compound, case, method, remark, "In 3d chemical shift in binding energy, referenced to the average of all In sites in the defect-free film [eV]"
amorphous In-Ga-Zn oxide (In:Ga:Zn = 5:1:6), "In atom (with a share of the trapped electrons; neighbours O at 2.09, 2.10 and 2.17 Å; nearest metal Zn at 2.82 Å; 4.02 Å from the defect) at interstitial H (charge -1; as a hydroxyl; nearest metals Zn at 2.2 Å, Zn at 2.4 Å, In at 2.5 Å, Zn at 2.7 Å and In at 2.7 Å)", r²SCAN ΔSCF, "not checked against measurements; a learned potential made the glass; it may ionize in a larger cell; metals trap two of the electrons, and in HSE06 such forms are almost never as stable as charge +1; without the cell's charged background, about 0.2 eV higher per unit of positive charge", -0.62
amorphous In-Ga oxide (In:Ga = 1:1), "In atom (with a share of the trapped electrons; neighbours O at 2.04, 2.17, 2.22 and 2.44 Å; nearest metal Ga at 2.79 Å; 1.78 Å from the defect) at an O vacancy with one H 4.3 Å away (charge -1; as H on metal; the missing O was bonded to 1 In and 2 Ga; the metals nearest to the vacant site are Ga at 1.6 Å, Ga at 1.7 Å, In at 1.8 Å, Ga at 2.7 Å and Ga at 4.2 Å)", HSE06 ΔSCF on r²SCAN geometries, "not checked against measurements; a learned potential made the glass; metals trap two of the electrons, and in HSE06 such forms are almost never as stable as charge +1; without the cell's charged background, about 0.2 eV higher per unit of positive charge", -0.56
a-InGaZnO (In:Ga:Zn = 3:2:1), "In atom (with a share of the trapped electrons; neighbours O at 2.11, 2.17, 2.20 and 2.31 Å; nearest metal Ga at 2.64 Å; 1.86 Å from the defect) at an O vacancy with one H 2.9 Å away (charge -1; as H on metal; the missing O was bonded to 1 In, 1 Ga and 2 Zn; the metals nearest to the vacant site are Ga at 1.7 Å, In at 1.9 Å, Zn at 2.2 Å, Zn at 2.3 Å and In at 3.6 Å)", LAK ΔSCF on r²SCAN geometries, "not checked against measurements; a learned potential made the glass; it may ionize in a larger cell; metals trap two of the electrons, and in HSE06 such forms are almost never as stable as charge +1; without the cell's charged background, about 0.2 eV higher per unit of positive charge", -0.02
a-InGaZnO (In:Ga:Zn = 2:1:3), "In atom (with a share of the trapped electrons; neighbours O at 2.18, 2.20, 2.27 and 2.34 Å; nearest metal Zn at 2.80 Å; 4.44 Å from the defect) at interstitial H (charge -1; as a hydroxyl; nearest metals Zn at 2.3 Å, Zn at 2.3 Å, Zn at 2.5 Å, Zn at 2.6 Å and Zn at 2.8 Å)", r²SCAN ΔSCF, "not checked against measurements; a learned potential made the glass; metals trap two of the electrons, and in HSE06 such forms are almost never as stable as charge +1; includes a lasting rearrangement of the glass; without the cell's charged background, about 0.2 eV higher per unit of positive charge", -0.13